Computed values

crystal & symmetry & method & result \\
\hline
Ca$_2$Rh$_5$AlB$_2$ & P4/mbm & DFT (r2SCAN) & nearest neighbours (Rh–B) 2.19 Å; nearest neighbours (Rh–Al) 2.66 Å; nearest neighbours (Ca–B) 2.72 Å \\
Sc$_5$Mg$_5$Ag$_2$ & C2/m & DFT (r2SCAN) & nearest neighbours (Sc–Ag) 2.66 Å; nearest neighbours (Sc–Mg) 3.02 Å; nearest neighbours (Mg–Mg) 3.04 Å \\
CaAgRhF6 & P42nm & DFT (r2SCAN) & nearest neighbours (Rh–F) 1.99 Å; nearest neighbours (Ca–F) 2.26 Å; nearest neighbours (Ag–F) 2.34 Å \\
Na$_6$PdF$_8$ & Fm$\bar{3}$m & DFT (r2SCAN) & nearest neighbours (Pd–F) 2.17 Å; nearest neighbours (Na–F) 2.31 Å \\
NbNi12Al3 & P4/mmm & DFT (r2SCAN) & nearest neighbours (Ni–Al) 2.47 Å; nearest neighbours (Ni–Ni) 2.49 Å; nearest neighbours (Nb–Ni) 2.52 Å \\
Sc$_4$SiSeS$_2$ & P2/m & DFT (r2SCAN) & nearest neighbours (Sc–S) 2.61 Å; nearest neighbours (Sc–Si) 2.63 Å; nearest neighbours (Sc–Se) 2.72 Å \\
Zr$_3$Ta & Pmmn & DFT (r2SCAN) & nearest neighbours (Zr–Zr) 2.98 Å; nearest neighbours (Zr–Ta) 3.00 Å \\
NiPt$_2$ & I4$_1$/amd & DFT (r2SCAN) & nearest neighbours (Pt–Pt) 2.64 Å; nearest neighbours (Ni–Pt) 2.65 Å \\